Simulation summary

| Compound | System | Functional | Volume per cation site [Å³] | Mean polar displacement of the anions from their fluorite sites [Å] |
|---|---|---|---|---|
| polar orthorhombic (Pca21) HfO2 with Mg on 9.38% of the cation sites and compensating vacancies on 4.69% of the O sites | stress-free, one quasi-random Hf29Mg3O61 cell | r2SCAN+rVV10 | 32.87 | 0.231 |